{"formula": "orthorhombic MnFeNi6", "sg": "Cmmm, No. 65", "xc": "r²SCAN+rVV10", "calculated band gap E_g [eV]": 0.00}
{"formula": "orthorhombic Ru2Rh", "sg": "Cmcm, No. 63", "xc": "DFT (PBEsol)", "calculated band gap E_g [eV]": 0.00}
{"formula": "hexagonal Au2Cu", "sg": "P63/mmc, No. 194", "xc": "PBE+D4", "calculated band gap E_g [eV]": 0.00}
{"formula": "monoclinic BiSbI", "sg": "Cm, No. 8", "xc": "HSE06@PBE", "calculated band gap E_g [eV]": 0.29}
{"formula": "trigonal AlBN2", "sg": "P-3m1, No. 164", "xc": "hybrid DFT (HSE06)", "calculated band gap E_g [eV]": 3.42}
{"formula": "GeSi2N4", "sg": "P21/m", "case": "at 15 GPa", "xc": "rSCAN", "calculated band gap E_g [eV]": 4.82}
{"formula": "BiSb3Se2Te4", "sg": "Cm", "case": "+0.75% uniaxial strain along [010]", "xc": "HSE06@PBE", "remark": "doubtful: the step to a band edge, which was taken from another method's bands, may not hold here", "calculated band gap E_g [eV]": 0.00}
{"formula": "trigonal Mg2ZnO3", "sg": "P-3m1, No. 164", "xc": "hybrid DFT (HSE06)", "calculated band gap E_g [eV]": 4.94}
{"formula": "cubic HfZn", "sg": "Pm-3m, No. 221", "xc": "hybrid DFT (HSE06)", "calculated band gap E_g [eV]": 0.00}
{"formula": "tetragonal TaWC2", "sg": "P4/mmm, No. 123", "xc": "DFT (PBEsol)", "calculated band gap E_g [eV]": 0.00}
{"formula": "trigonal PbGe2SiTe5", "sg": "P3m1, No. 156", "xc": "MS2", "calculated band gap E_g [eV]": 0.00}
{"formula": "orthorhombic Ti2CoNiGe2", "sg": "Pmn21, No. 31", "case": "+2.4% (001) biaxial strain", "xc": "DFT (r2SCAN)", "calculated band gap E_g [eV]": 0.00}
{"formula": "Hf3Ru3As2P", "sg": "P-6", "case": "+1.5% biaxial strain in the (11-20) plane", "xc": "DFT (PBEsol)", "calculated band gap E_g [eV]": 0.00}
{"formula": "tetragonal ordered Mg0.25Cd0.25Zn0.5O", "sg": "P4mm, No. 99", "xc": "DFT (r2SCAN)", "calculated band gap E_g [eV]": 0.00}
{"formula": "layered perovskite Na2La2Ti3O10", "xc": "DFT (r2SCAN)", "calculated band gap E_g [eV]": 2.54, "experimental value": "band gap = 3.5 eV (powder)"}
{"formula": "cubic CaMn2Se4", "sg": "Fd-3m, No. 227", "xc": "DFT (PBEsol)", "calculated band gap E_g [eV]": 0.00}
{"formula": "monoclinic H4MnO2Br2", "sg": "C2/m, No. 12", "case": "+2% strain applied along the [010] axis", "xc": "hybrid DFT (HSE06)", "remark": "not the ground state", "calculated band gap E_g [eV]": 4.47}
{"formula": "rhombohedral ordered GaP0.2As0.4Sb0.4", "sg": "R3m, No. 160", "xc": "DFT (PBE)", "calculated band gap E_g [eV]": 0.00}
{"formula": "monoclinic IrNiGe2", "sg": "P21/m, No. 11", "xc": "DFT-LDA", "calculated band gap E_g [eV]": 0.00}
{"formula": "α-sodium hydroxide", "xc": "HSE06@PBE", "calculated band gap E_g [eV]": 4.58}
{"formula": "AlPO4", "sg": "I-4", "xc": "GW (G₀W₀@PBE)", "calculated band gap E_g [eV]": 8.85, "experimental value": "AlPO4 (phase not stated): optical gap = 8.1 eV"}
{"formula": "trigonal ZrNb4VN6", "sg": "P3m1, No. 156", "case": "at the lattice parameters of RuNb4VN6", "xc": "DFT (PBEsol)", "calculated band gap E_g [eV]": 0.00}
{"formula": "monoclinic Cu2Al2SbPCl2", "sg": "C2, No. 5", "case": "+0.8% (100) biaxial strain", "xc": "GLLB-SC", "calculated band gap E_g [eV]": 2.64}
{"formula": "ε-iron monosilicide", "sg": "P213, No. 198", "case": "P = 8 GPa", "xc": "hybrid DFT (HSE06)", "remark": "doubtful: the step to a band edge, which was taken from another method's bands, may not hold here", "calculated band gap E_g [eV]": 1.39, "experimental value": "FeSi (B20, P213) at ambient pressure: band gap = 0.06 eV (approximate value)"}
{"formula": "orthorhombic YScAlN3", "sg": "Imm2, No. 44", "xc": "LDA (VWN)", "calculated band gap E_g [eV]": 0.46}
{"formula": "monoclinic TaNb2W3C5", "sg": "Cm, No. 8", "case": "+2% (010) biaxial strain", "xc": "DFT (PBE)", "calculated band gap E_g [eV]": 0.00}
{"formula": "orthorhombic Ta2NbC3", "sg": "Immm, No. 71", "case": "sheared by +5.4% between the [100] and [010] axes", "xc": "DFT-LDA", "calculated band gap E_g [eV]": 0.00}
{"formula": "SnHfSi2O8", "sg": "Imm2", "case": "-0.8% biaxial strain in the (001) plane", "xc": "HSE06@PBE", "calculated band gap E_g [eV]": 4.90}
{"formula": "orthorhombic ordered TaAs0.5P0.5", "sg": "Imm2, No. 44", "case": "+0.75% strain applied along the [100] axis", "xc": "DFT (PBEsol)", "calculated band gap E_g [eV]": 0.00}
{"formula": "tetragonal MnFeAs", "sg": "P4/nmm, No. 129", "case": "+3% [110] uniaxial strain, lateral dimensions fixed", "xc": "LAK", "calculated band gap E_g [eV]": 0.00}
{"formula": "ordered Sn0.5Si0.5SSe", "case": "two-dimensional (2D) nanosheet, in-plane strain: +1.5%, biaxial", "xc": "HSE06@PBE", "calculated band gap E_g [eV]": 0.99}
{"formula": "B1 barium telluride", "case": "-4.5% [111] uniaxial strain, lateral dimensions fixed", "xc": "DFT (PBEsol)", "calculated band gap E_g [eV]": 1.18}